DFT results

Crystal & Space group & System & Functional & Net spin on all the B atoms [electrons] & Net spin on all the C atoms [electrons] & Net spin on all the N atoms [electrons] \\
\hline
B1 N1 & F$\bar{4}$3m, No. 216 & C-C pair ($\mathrm{C_{B}}$–$\mathrm{C_{B}}$), spin-1/2 center with charge +1, near-Cs symmetry & r2SCAN on HSE06 geometries & 0.16 & 0.62 & 0.22 \\